Simulation summary

Crystal & Symmetry & System & Theory & Remark & Result \\
\hline
Ra$_6$HgAs$_2$ & #12 & - & r2SCAN+D4 & - & cell volume per atom 56.5 Å³ per atom \\
Ba2SrTi2O7 & I4mm & - & r²SCAN & - & ρ$_{calc}$ 5.71 g/cm^3; cohesive energy (E$_{coh}$) 6.27 eV/atom \\
BaCoGa$_6$(111) slab & #123 & - & r²SCAN & - & E$_{surf}$ 0.91 J/m^2 \\
half-Heusler TiPtGe & F-43m & (100) surface, slab: large & the study of adsorption in HSE06 (starting from r2SCAN+rVV10's structures) & - & energy of adsorption of CO from the Heyd–Scuseria–Ernzerhof (HSE06) functional -1.80 eV \\
MgMoTeO$_6$ & #18 & - & r2SCAN+rVV10 & - & ρ$_{calc}$ 4.91 g/cm^3; decomposition energy ΔE$_d$ (compound minus competing phases) 11 meV/atom; cohesive energy (E$_{coh}$) 5.10 eV/atom \\
spinel Hf$_3$N$_4$ & - & - & r²SCAN & - & E$_{form}$ -1.86 eV/atom \\
SiCl$_2$(210) slab & #63 & - & r2SCAN+rVV10 & - & E$_{surf}$ 0.06 J/m^2 \\
BaSr$_2$La$_3$Te$_6$ & #123 & - & r2SCAN+rVV10 & - & E$_{form}$ -1.90 eV/atom \\
TiMnCoNiSb2 & R3m & - & r²SCAN & - & cell volume per atom 17.0 Å³ per atom \\
GeMoO$_5$ & #15 & - & r2SCAN+U & - & E$_{form}$ -1.78 eV/atom \\
K$_3$PtF & #221 & - & r²SCAN & - & computed VBM–CBM gap 1.23 eV \\
Na$_3$CrGe$_{12}$Te$_{16}$(02$\bar{2}$1) slab & #160 & slab: large & r²SCAN & - & E$_{ad}$ of H using r²SCAN -0.20 eV; adsorption energy of CO calculated with the r²SCAN functional -1.06 eV; E$_{ads}$(H) − E$_{ads}$(CO) (r²SCAN) 0.86 eV \\
ordered Cs$_{0.5}$Na$_{0.5}$LuTe$_2$(0001) slab & #194 & - & DD-RSH-CAM, as a correction to r2SCAN+rVV10 & about 1.8 eV more on a face of like energy & ionization energy (IE) calculated with the DD-RSH-CAM hybrid functional 1.69 eV; electron affinity (EA) from the DD-RSH-CAM hybrid functional -0.56 eV \\
PdCdSb & #216 & - & r²SCAN & - & E$_{form}$ -0.37 eV/atom \\
VFe$_3$Co$_4$ & #166 & - & r²SCAN & - & magnetic moment 2.04 μB/atom \\
La5CuSb3 & P63/mcm & - & PBEsol & - & bulk modulus K 63 GPa \\
Rb$_3$TlCu$_2$Nb$_2$O$_2$Te$_6$ & #4 & - & r²SCAN & - & cell volume per atom 33.7 Å³ per atom \\
MnCo$_3$B$_2$(131) slab & #42 & - & r²SCAN & - & E$_{surf}$ 2.59 J/m^2 \\
Sc$_2$Ga$_4$O$_9$ & #12 & carriers: electrons & HSE06 with spin-orbit coupling where it matters, at 300 K & - & electron density-of-states effective mass (HSE06) 0.41 m0 \\
TaN2H & R3m & - & r2SCAN+rVV10 & - & computed VBM–CBM gap 2.18 eV \\
Co$_9$Ga$_8$Sb$_2$ & #2 & - & r²SCAN & - & E$_{form}$ -0.06 eV/atom \\
AcRuGe$_3$ & #223 & - & r²SCAN & - & ρ$_{calc}$ 8.89 g/cm^3; decomposition energy ΔE$_d$ (compound minus competing phases) 112 meV/atom; cohesive energy (E$_{coh}$) 4.80 eV/atom; electronic density of states at the Fermi level N(E$_F$) 0.54 per eV per atom \\
CsNdTe$_2$ & #194 & - & vdW-DF-cx & - & ρ$_{calc}$ 5.51 g/cm^3; decomposition energy ΔE$_d$ (compound minus competing phases) -88 meV/atom \\
Hg$_{18}$GeS$_{20}$ & #111 & - & HSE06 & - & computed electronic band gap E$_g$ with SOC included 0.62 eV \\
CuAlO$_2$ & #33 & - & HSE06 & - & computed VBM–CBM gap 2.15 eV \\
MgSc3ZrN5 & Cm & - & r²SCAN & - & E$_{form}$ -1.95 eV/atom \\
Ag$_2$GaAl$_2$C & #164 & - & r²SCAN & - & maximum phonon frequency ω$_{max}$ at the Gamma point (no NAC) 626 cm-1 \\
BiNb$_2$S$_4$ & #44 & - & r2SCAN+rVV10 & - & magnetic moment 0.00 μB/atom \\
Ba12Zn11PdZr2S28 & Fmm2 & - & r²SCAN & - & m$_h$* along the heaviest direction 37.82 m0; separation ΔE between the top valence band and the next lower band at the hole band edge 0.10 eV; minimum splitting between the top two valence bands near the VBM 0.07 eV; splitting between the spin-up and spin-down valence band maxima 0.00 eV \\
La$_2$Al$_3$Si$_3$ & #156 & - & r²SCAN & - & cell volume per atom 22.3 Å³ per atom \\
Cs2MgSiS4 & Fddd & - & HSE06 & - & computed smallest direct gap 4.36 eV; ρ$_{calc}$ 2.83 g/cm^3; decomposition energy ΔE$_d$ (compound minus competing phases) -19 meV/atom \\
Mg$_3$TiNi$_2$ & #227 & - & r²SCAN & - & magnetic moment 0.00 μB/atom \\